{"compound": "AbbA BaaB AccA CaaC-stacked 4-layer GaS", "system": "sites lettered from the bottom, anions in capitals", "method": "LDA", "remark": "not checked against measurements; the LDA lacks long-range dispersion", "layer-layer binding energy per vdW interface [meV Å⁻²]": 8.46}
{"compound": "TaCl5 on aminated m-HfO2(001) (3.8 bridging NH2 and 3.8 bridging OH per nm²)", "system": "coverage 0.95 per nm², intact", "method": "r²SCAN+rVV10 in VASP", "remark": "not checked against measurements; partly dissociated, with a bond stretched by over 18%; the surface is metastable, as it has a lower form", "adsorption energy, negative when adsorption is favourable [eV]": -1.99}
{"compound": "rutile SnO2", "space_group": "P42/mnm", "system": "N on O's site next to N on O's site, charge -1, spin 1/2, about Cs symmetry, nucleus: Sn with 5 O at 2.05 to 2.08 Å and 1 N at 2.11 Å, 2.11 Å from the atom with the most spin, mean of 2 alike", "method": "r²SCAN on HSE06 geometries", "remark": "the isotropic part lacks core polarization", "Fermi contact term of the ¹¹⁹Sn hyperfine interaction [MHz]": 354, "axial component b of the tin-119 hyperfine tensor (A∥ = A_iso + 2b) [MHz]": 10.1}
{"compound": "TiC(001)/P4mm-PbZr0.5Ti0.5O3(001)/TiC(001) capacitor under short-circuit boundary conditions", "system": "17 cation planes thick, ending in (Zr,Ti)O2, ordered alloy, rock-salt TiC strained to fit the film, abrupt single-domain model", "method": "r²SCAN+rVV10", "remark": "the same calculation in HSE06 missed its lab check; the electrode is strained by up to 7.7%; carriers spilled into the film in r2SCAN+rVV10, so barriers and fields reflect a pinned band edge, not the interface", "electron barrier height for polarization directed away from the interface [eV]": 1.07, "Φn (P pointing toward the interface) [eV]": -0.20, "depth of the valence-band maximum below the electrode Fermi level (P away from the interface) [eV]": 1.75, "hole Schottky barrier height with polarization pointing toward the interface [eV]": 3.02}
{"compound": "Al3Sc (scandium trialuminide)", "space_group": "Pm-3m, No. 221", "system": "substitutional osmium on the aluminum site", "method": "PBEsol on r²SCAN geometries", "remark": "not checked against measurements", "solution energy of Os relative to bulk Os and bulk Al [eV]": 0.00}
{"compound": "ordered ZnSe0.25S0.75", "space_group": "P-43m, No. 215", "system": "substitutional iodine on the selenium site, an ordered alloy", "method": "r²SCAN with HSE06 band edges + a hydrogenic model with r²SCAN's band mass", "remark": "the host's gap may be too narrow; this method missed its lab check", "(+/0) CTL above the VBM [eV]": 3.00, "(+/0) CTL below the CBM [eV]": 0.03}
{"compound": "bare wz-ZnO(10-10) slab", "system": "etch step (*F)(*O)3ZnF → the surface without it + ZnF2(g) (ZnF2 leaving; once the site has reacted with 2 HF), 1.34 nm² cell", "method": "HSE06-D3(BJ)//r²SCAN+rVV10", "computed thin-slab bandgap (before the etch step, surface states included) [eV]": 2.55, "slab HOMO energy vs. vacuum before the reaction step [eV]": -7.17, "pre-reaction lowest unoccupied energy level of the slab with respect to vacuum [eV]": -4.62, "computed HOMO–LUMO gap of the thin slab after the step (including surface states, any gaseous product removed) [eV]": 2.52, "highest occupied energy level of the slab relative to vacuum after the reaction step and removal of any gaseous product [eV]": -6.20, "E_LUMO of the reacted slab (E_vac = 0, any gas product removed) [eV]": -3.68}
{"compound": "single interstitial La atom in a-Cu50Ta50", "system": "relaxed from the largest voids, mean over sites", "method": "r2SCAN", "remark": "not checked against measurements; a learned potential made the glass; other atoms move most in some hops", "E_sol(TS) of the lowest-barrier hop, ref. bulk La [eV]": 3.09}
{"compound": "an isolated pair of neutral Tc and Re atoms", "system": "lowest electronic state found, relative to the separate atoms", "method": "scalar-relativistic PBE0", "remark": "not checked against measurements", "potential energy of interaction with the atoms 0.8 Å apart [eV]": 640.3, "potential energy of interaction with the atoms 0.9 Å apart [eV]": 375.3, "potential energy of interaction with the atoms 1 Å apart [eV]": 222.0}
{"compound": "SiC", "space_group": "P63mc", "system": "Cu on Si's site at the C core of the Frank partial of vacancy type, 4H polytype, Burgers vector 1/4[0001], line along ⟨11-20⟩, fault plane (0001), lowest core structure found, one defect per 12.3 Å of line", "method": "HSE06 on r²SCAN geometries", "remark": "the same calculation in r2SCAN missed its lab check in Si; the clean core has a lower form, which was corrected for; the core shifts or is rebuilt, so it depends on the defects' spacing", "dislocation binding energy for a Fermi level 0.74 eV above the valence band maximum, positive if attractive [eV]": 3.89, "dislocation binding energy for a Fermi level 2.27 eV above the valence band maximum, positive if attractive [eV]": 2.50}
{"compound": "Y at the Σ13 (431)[-111] symmetric tilt grain boundary in bcc Mo", "system": "most stable site, one solute atom per 1.01 nm²", "method": "r2SCAN", "d_min(Y-Mo) at the Y solute [Å]": 2.83, "net Bader charge of the Y solute [e]": 1.40, "V_Voronoi of the Y solute [Å^3]": 19.6}
{"compound": "polar orthorhombic (Pca21) Hf0.25Zr0.75O2 with Sc on 6.25% of the cation sites and compensating vacancies on 1.56% of the O sites", "system": "stress-free, one quasi-random Zr23Hf7Sc2O63 cell, uniform polarization reversal through the tetragonal structure", "method": "PBEsol", "remark": "the same calculation in r2SCAN+rVV10 missed its lab check; real films switch at far lower fields", "homogeneous-switching coercive field from the path's steepest slope, forward [MV/cm]": 9.7, "intrinsic coercive field for backward switching, from the steepest slope of the energy path [MV/cm]": 8.9}
{"compound": "β-gallium oxide", "space_group": "C2/m, No. 12", "system": "hydrogen–tin defect pair (H_i–Sn_Ga), charge 0, on the Ga site with 6 O at 1.94 to 2.07 Å", "method": "r2SCAN", "remark": "such values missed their lab check", "O 1s ΔBE (initial state, defective minus perfect crystal, 2-atom average at 1.7 Å from the defect center) [eV]": 0.09, "initial-state shift in O 1s core-electron binding energy (ΔCEBE) from its perfect-crystal value, for a single atom 2.5 Å from the defect center [eV]": 0.38, "initial-state O 1s ΔBE referenced to the defect-free host (1 atom, distance to defect center 2.6 Å, algebraic minimum over 2 nonequivalent sites at that distance) [eV]": -0.66, "initial-state O 1s core-level binding energy shift relative to the pristine crystal for an atom 2.6 Å from the defect center (higher value of 2 inequivalent site types at that distance) [eV]": 0.45, "initial-state shift in O 1s core-electron binding energy (ΔCEBE) from its perfect-crystal value, for a single atom 2.8 Å from the defect center [eV]": -0.13, "O 1s ΔBE (initial state, defective minus perfect crystal, 2-atom average at 3.2 Å from the defect center) [eV]": 0.32}
{"compound": "bare cubic TaN(100), distorted", "system": "C atom (in CF2; bonded to 2 F, and to 2 Ta of the surface) of reacted CF3 (split into CF2 (on Ta) and F (on Ta)), coverage 0.65 per nm²", "method": "r²SCAN ΔSCF on r²SCAN+rVV10 geometries", "remark": "not checked against measurements; the thin slab distorts; the surface is metastable, as it has a lower form; the slab is probably too thin, so it may be 0.4 eV off; other products may be lower", "XPS chemical shift of C 1s vs. C bonded to 4 H in CH4(g) (adsorbate-free surface work function added) [eV]": -1.62, "initial-state C 1s binding energy shift (vs. C bound to 4 H in gaseous CH4, work function of the adsorbate-free surface added) [eV]": 2.75, "final-state (FS) term of the C 1s CLS (ref. C bound to 4 H in CH4 gas, adsorbate-free surface WF added) [eV]": -4.37}
{"compound": "Zr (zirconium)", "space_group": "P6_3/mmc, No. 194", "system": "interstitial boron, most stable site, B next to 6 Zr, B taken from α-rhombohedral B", "method": "r²SCAN+rVV10 on rescaled r²SCAN geometries", "remark": "the same calculation in r2SCAN missed its lab check on heats of solution", "heat of solution without zero-point correction [eV]": -0.61}
{"compound": "clean Si0.5Ge0.5(100)-p(2×2) surface with buckled dimers", "system": "one impact of a neutral 50 eV Ar atom, incident at 75° from the normal, on a line that passes 1.37 Å from Ge 1.4 Å below the top and 1.78 Å from Si 0.9 Å below the top, slab at 0 K, depths below the host's highest atom, negative above it", "method": "r²SCAN molecular dynamics", "remark": "one trajectory, not a mean", "substrate kinetic energy Ek at 201.9 fs [eV]": 0.95, "substrate kinetic energy Ek at 242.6 fs [eV]": 1.12}
{"compound": "amorphous In-Ga oxide (In:Ga = 1:5)", "system": "In atom (bonded to 5 O and 1 H; to 6 O without the defect; 2.08 Å from the defect) at interstitial H (charge -1; as H on metal; nearest metals Ga at 1.6 Å, In at 2.1 Å, Ga at 3.0 Å, Ga at 3.0 Å and Ga at 3.3 Å)", "method": "LAK on r²SCAN geometries", "remark": "such values missed their lab check, which had only other elements; a learned potential made the glass; usually not the lowest form at this charge", "C_Q(¹¹⁵In) [MHz]": -204}
{"compound": "α-Al2O3", "space_group": "R-3c", "system": "Mg on Al's site next to N on O's site, charge -1, spin 1/2, about C1 symmetry, nucleus: Al with 5 O at 1.88 to 1.97 Å and 1 N at 1.96 Å, 1.96 Å from the atom with the most spin", "method": "DD-PBE0 on HSE06 geometries", "remark": "the isotropic part lacks core polarization", "isotropic hyperfine parameter a for ²⁷Al [MHz]": -14.9, "²⁷Al dipolar hyperfine coupling b (A∥ = a_iso + 2b) [MHz]": 1.58}
{"compound": "amorphous phase of TiSi2O6", "system": "one NH3 molecule, at one cell's bottleneck, in a ring of 5 Ti, 7 Si and 12 O atoms, centred 1.95 Å from the nearest atom of the undisturbed glass, closest contact H to O 2.20 Å, at the transition state", "method": "r²SCAN+rVV10", "remark": "a learned potential made the glass; a lower path may be missing", "net charge of the molecule from Bader analysis [e]": 0.06, "maximum intramolecular bond length d_max [Å]": 1.021, "max. glass-atom displacement [Å]": 0.79, "distortion energy of the glass matrix [eV]": 0.80}
{"compound": "tetragonal SrTiO3(001) in a reconstructed, hydroxylated SrO-terminated form with OH shared between two Sr and lattice OH, after F substitution of 6.6 OH nm⁻²", "system": "reaction OH(surface) + HF(g) → F(surface) + H2O(g), 1.21 nm² cell", "method": "HSE06//r²SCAN+rVV10", "remark": "not checked against measurements", "mean ΔE_rxn from zero up to this coverage [eV]": -0.65, "incremental reaction energy, averaged from 5.0 per nm² up to this coverage [eV]": -0.50}
{"compound": "hydrogenated amorphous SiC with 42 atomic percent hydrogen (simulated as Si40C44H60)", "system": "reaction Si-Si + H2S → Si-SH + H-Si of one molecule with one Si-Si bond, at one 2.39 Å bond picked as typical, with the attacked Si bonded to 1 H, 2 C and 1 Si, and the leaving Si to 2 C and 2 Si at angles of 95°, 115° and 130° to the bond", "method": "rev-vdW-DF2 on r²SCAN+rVV10 geometries", "remark": "barely checked against measurements; the glass is a bond-switching model; other bonds change too; probably about 0.2 eV too low, to judge by coupled cluster on molecules", "ETS (vs. free gas + empty glass) [eV]": 2.84, "ETS − E(lowest state of the molecule beside the bond) [eV]": 2.49}
{"compound": "Ta at the fcc Cu Σ7 (321)[-111] symmetric tilt GB", "system": "one solute atom per 0.96 nm²", "method": "PBEsol", "remark": "only its sign in r2SCAN was checked against measurements", "ΔW_sep per solute atom (Rice-Wang), as-cleaved solute site, negative for embrittlement [eV]": 1.14}
{"compound": "an Al vacancy near the interface of SiO2 on the polar faces of Al0.25Ga0.75N", "system": "0.6 Å into the Al0.25Ga0.75N from interface 1, the metal face, (0001), of Al0.25Ga0.75N against SiO2, at a site bonded to 3 N + 1 O, Fermi level at the VBM of Al0.25Ga0.75N, against fcc Al", "method": "HISS", "remark": "one site in one model; a hybrid's energy for a metal is a doubtful reference; not checked against measurements", "defect formation energy E_f for q = -1 [eV]": 9.67, "defect formation energy E_f for q = -2 [eV]": 12.23, "defect formation energy E_f for q = -3 [eV]": 15.62}
{"compound": "wurtzite aluminum nitride", "space_group": "P6_3mc, No. 186", "system": "zirconium–titanium defect pair (Zr_Al–Ti_Al), charge +1, spin 1/2, about Cs symmetry, nucleus: Zr with 5 N at 2.03 to 2.87 Å, part of the defect, 3.12 Å from the atom with the most spin", "method": "PBEsol on HSE06 geometries", "remark": "not checked against measurements", "⁹¹Zr quadrupole coupling constant CQ [MHz]": -19.9}
{"compound": "a-GaZnO (Ga:Zn = 2:1)", "system": "O atom (bonded to 3 Ga at 1.89 to 1.97 Å), defect-free, quenched sample 5", "method": "r²SCAN with semicore states", "remark": "such values missed their lab check; a learned potential made the glass", "¹⁷O C_Q [MHz]": 6.06}
{"compound": "α-cristobalite SiO2(101) with a single-silanol density of 4.9 nm⁻²", "system": "band of the antisymmetric Hf-O stretch of OH bonded to Hf (one mode per cell) at the reacting site before the step Hf-O-H* + Zr(NMe2)4 → Hf-O-Zr(NMe2)3* + HNMe2 (earlier: HfCl4 binds at O-H and loses Cl as HCl, then H2O replaces the grafted group's Cl with OH, releasing HCl (three times)), 1.6 nm² cell", "method": "PBEsol", "remark": "such values missed their lab check in r2SCAN+rVV10; less sure, as it couples to atoms that were held", "ω_harm [cm-1]": 530}
{"compound": "polar orthorhombic (Pca21) ZrO2 with Ga on 12.5% of the cation sites and compensating vacancies on 3.12% of the O sites", "system": "clamped to the polar phase's (001) plane at -2% biaxial strain, in its own lowest orientation, one quasi-random Zr28Ga4O62 cell", "method": "PBEsol", "remark": "not checked against measurements", "total energy minus that of the monoclinic film [meV per formula unit]": 12.9}
{"compound": "densified a-SiO2 with one extra Ir atom", "system": "charge 0, mean over cells", "method": "r2SCAN", "remark": "not checked against measurements; the glass is a bond-switching model", "migration energy barrier to a distance of 10 Å, referenced to the lowest site [eV]": 2.04}
{"compound": "a regular Si-N bond near the interface of nitrided SiO2 on Si(001)", "system": "1.5 Å into the amorphous SiO2 from interface 1, total charge 0, reaction: Si-N + NH3 → Si-NH2 + H-N", "method": "RPBE", "remark": "one path at one site in one model; the bonds that change differ from those named; not checked against measurements", "ΔE‡ (forward) [eV]": 0.75, "reverse reaction barrier [eV]": 0.30, "ΔE = E_final − E_initial [eV]": 0.45}
{"compound": "aqueous cleavage of the Ge-Ge bond of Ge(OH)-Ge at a corner of a ten-atom cage cut from germanium and capped with H, as on a (111) face (a cluster model of germanium) by HF", "system": "3 further explicit waters, etchant at 1 mol/L, an alternative to the lowest path found, direct path with no adduct", "method": "PBE0-D3(BJ)/SMD//B3LYP-D4", "remark": "this method missed its lab check; rough, as a constrained structure stands in for a saddle; ωB97M-V's barriers for Ge and SiGe are far above those from measured etch rates", "overall free-energy barrier ΔG‡ (25 °C, largest climb from the reactants or any earlier minimum) [kJ/mol]": 135.6}
{"compound": "Mo in place of one Ti atom 2.8 Å below the Si/Ti-terminated C54-TiSi2(131) surface", "system": "axes a < b < c", "method": "RPBE on rescaled rev-vdW-DF2 geometries", "remark": "the same calculation in rev-vdW-DF2 missed its lab check on pure metals", "substitution energy of Mo for Ti relative to bulk Mo and bulk Ti [eV]": 0.18, "seg. energy (ref. like site at depth 4.6 Å, negative favors this site) [eV]": 0.05}
{"compound": "clean Si(001)-2×1", "system": "band of the bend of SiH bonded to Ge and two Si (2 modes per cell) at the reacting site after the step SiH3Cl(g) → SiH2Cl* + H* (at the two atoms of one dimer (bare Si and bare Ge)), 2.4 nm² cell", "method": "r²SCAN+rVV10", "remark": "not checked against measurements; the product may have lower forms", "infrared band strength per cell for out-of-plane polarisation [km/mol]": 0.4}